Calculated properties

## Cs3SiTe3 (space group No. 12)
r2SCAN+rVV10 results
band centre from the valence band top (filled shells, Te 5p): -1.16 eV

## Na3RuO5 (space group No. 152), 99Ru Mössbauer effect
r2SCAN meta-GGA results
isomer shift against Ru metal (Ru): 0.67 mm/s
quadrupole coupling (Ru): 1.98 mm/s
field gradient Vzz (Ru): 25.5 ×10²¹ V/m²
field gradient's asymmetry (Ru): 0.72

## Mg2GeO4 (space group No. 70)
HSE06 hybrid DFT results
computed least direct gap: 5.02 eV
computed band gap with spin-orbit coupling: 4.99 eV
lab value: Mg2GeO4 (spinel, Fd-3m): optical gap = 5.1 eV (film, spectroscopic ellipsometry)

## KRh2SbP (space group No. 107)
r2SCAN meta-GGA results
colour CIELAB (L*): 72
colour CIELAB (a*): -10
colour CIELAB (b*): -1
colour CIELAB (C*): 10

## CsMgCrCl6 (space group P312)
HSE06 hybrid DFT results
sizes of the largest moments within atomic spheres (Cr): 2.77 μB

## PtInGe (space group C2/m)
r2SCAN meta-GGA results
quadrupole coupling size (Ge): 24.5 MHz
highest NQR line (Ge): 4.07 MHz

## Fe3IrP2 (space group No. 26)
r2SCAN meta-GGA results
magnetic moment: 0.00 μB/atom

## K4OBr2 (space group No. 139)
r2SCAN+rVV10 results
formation energy: -1.66 eV/atom